First-principles data

one-shot HSE06 on r²SCAN+rVV10 orbitals and geometries run on free-standing ZrO2 slab (parent phase: non-polar orthorhombic Pbcn, orientation: (011), cation layers: 5), orientation given in the axes of a 5.0 × 5.6 × 5.2 Å cell, both faces clean (remark: not checked against measurements) finished: relative energy of the parent bulk polymorph, referenced to bulk monoclinic P21/c = 108.6 meV per cation
r²SCAN on r²SCAN+rVV10 geometries run on free-standing HfO2 slab (parent phase: non-polar orthorhombic Pbcn, orientation: (001), cation layers: 2), orientation given in the axes of a 4.9 × 5.7 × 5.2 Å cell, both faces clean (remark: not checked against measurements) finished: relative energy of the parent bulk polymorph, referenced to bulk monoclinic P21/c = 92.7 meV per cation